Simulation summary

compound & symmetry & case & functional & remark & result & expt. \\
\hline
AsSbSeTe$_{2}$ & - & two-dimensional structure & DFT-PBEsol & - & theoretical band gap 0.65 eV & - \\
RbHf2PCl6 & P4/mmm & - & DFT-PBE & doubtful: it includes the strain energy of another functional's geometry & formation energy -0.94 eV per atom & - \\
SnGeBi4S8 & - & sheet & DFT (LDA) & - & ionization potential 5.94 eV & - \\
Sn$_{2}$ZrTiO$_{6}$ & No. 99 & - & LAK & - & formation energy -2.61 eV per atom & - \\
GaSb & No. 166 & - & DFT-PBE & - & volume 30.7 Å³ per atom & - \\
Cs$_{2}$Te$_{3}$ & No. 36 & [100]–[010] shear strain: +1.5% & PBE+D3(BJ) & - & mean electron effective mass 0.45 electron masses & - \\
Zr$_{4}$Al$_{2}$SbP & No. 6 & (001)-plane biaxial strain: -1.5% & DFT-PBE & - & volume 19.6 Å³ per atom & - \\
Bi$_{3}$AlO$_{6}$ & No. 146 & - & SevenNet-l3i5 (machine-learned potential) & - & formation energy -1.55 eV per atom & - \\
Mo2SSe3 & P-3m1 & - & DFT (LDA) & - & theoretical smallest direct gap 0.895 eV & - \\
HfTa5C6 & P-3m1 & - & DFT-PBEsol & doubtful: it includes the strain energy of another functional's geometry & formation energy -0.74 eV per atom & - \\
Mn$_{2}$FeNi & No. 123 & (100)-plane biaxial strain: +1% & DFT-PBEsol & doubtful & lattice constant c 3.532 Å; density 9.007 g/cm³; mean distance to the nearest neighbour 2.420 Å; shortest distance from Mn to its first shell of neighbours 2.420 Å; longest distance from Mn to its first shell of neighbours 2.471 Å; strain normal to the (100) plane -1.016 % & - \\
FeCu$_{3}$ & No. 123 & - & EAM (force field) & doubtful & volume 11.9 Å³ per atom & - \\
InGaZnO4 & R3m & +2% biaxial strain in the (0001) plane & DFT-r2SCAN & doubtful & hole mass (harmonic mean over directions) 1.232 m_e & - \\
As2SeS2 & - & sheet & PBE+D3 & - & ionization potential 5.71 eV & - \\
W$_{3}$MnCo$_{4}$P$_{4}$ & No. 6 & - & DFT-PBEsol & - & shortest distance from Mn to its first shell of neighbours 2.338 Å; longest distance from Mn to its first shell of neighbours 2.534 Å & - \\
HfTa$_{2}$Nb$_{4}$N$_{7}$ & No. 8 & - & DFT-r2SCAN & - & density of states within about 0.4 eV of the Fermi level 0.337 states/eV per atom & - \\
InGa$_{2}$P$_{2}$Bi & No. 156 & - & PET-OMAD-S (machine-learned potential) & - & lowest optical phonon at the zone centre (negative if imaginary) 34.50 cm⁻¹ & - \\
Cs$_{2}$IBr & No. 225 & (001) plane strained biaxially by +1.6%, remaining dimensions unchanged & DFT-PBE & - & lowest optical phonon at the zone centre (negative if imaginary) 39.21 cm⁻¹ & - \\
Ba$_{3}$TaTi$_{2}$O$_{9}$ & No. 123 & -1.5% strain applied along the [100] axis & revPBE & - & net magnetic moment 0.03 μB per atom & - \\
SnSi3Ge4 & Cm & +1.6% biaxial strain in the (001) plane & DFT-r2SCAN & - & energy relative to the unstrained cell 6.428 meV/atom; mean in-plane stress, positive in tension 2.727 GPa & - \\
RuNi3GeSi3 & R3 & - & DFT (LDA) & - & volume 11.7 Å³ per atom & - \\
B2 FeRh & Pm-3m & -4.5% biaxial strain in the (001) plane, other dimensions held & DFT-PBEsol & - & density of states within about 0.2 eV of the Fermi level 1.321 states/eV per atom; mean Fermi velocity 3.003 10⁵ m/s; spin polarisation near the Fermi level -40.75 %; largest spin moment on one atom 2.945 μB; energy relative to the unstrained cell 90.27 meV/atom; mean in-plane stress, positive in tension -25.92 GPa & unstrained FeRh (CsCl type, Pm-3m): ordered moment = 3.3 μB (for Fe, antiferromagnetic state, low temperature, near-equiatomic) \\
Pt2Mo-type VNi2 & Immm & -1% uniaxial strain along [010] & MS2 & - & density of states within about 0.2 eV of the Fermi level 0.823 states/eV per atom; mean Fermi velocity 3.547 10⁵ m/s & - \\
cubic K$_{3}$Bi & - & - & GW (G0W0 from PBE) & - & theoretical smallest direct gap 0.770 eV & - \\